## NbNa2FrSe4 (space group No. 121)
r²SCAN+rVV10 results
mean electron effective mass: 1.10 m_e

## ZnSrAsO (space group No. 164)
DFT-r2SCAN results
mean electron effective mass: 0.17 m_e

## HI3O8 (space group P21/c)
r²SCAN+rVV10 results
mean electron effective mass: 0.64 m_e

## TiPaNaO5 (space group No. 15)
DFT-r2SCAN results
mean electron effective mass: 26.00 m_e

## C7H15BrN2O (space group P21)
r²SCAN+rVV10 results
mean electron effective mass: 3.00 m_e

## Ga2Ba3Se6 (space group No. 15)
r²SCAN+rVV10 results
mean electron effective mass: 0.78 m_e

## Na3MoCl6 (space group P-31c)
r²SCAN+U+rVV10 results
mean electron effective mass: 4.40 m_e

## Cu4Ge3SiO12 (space group No. 25)
r²SCAN+rVV10 results
mean electron effective mass: 4.10 m_e

## NpLiRb2S4 (space group No. 10)
r²SCAN+rVV10 results
mean electron effective mass: 9.90 m_e

## RuZnLaRaO6 (space group No. 8)
DFT-r2SCAN results
mean electron effective mass: 6.20 m_e

## C2H14B2N2 (space group No. 14)
r²SCAN+rVV10 results
mean electron effective mass: 1.20 m_e

## SnON (space group No. 12)
r²SCAN+rVV10 results
mean electron effective mass: 0.80 m_e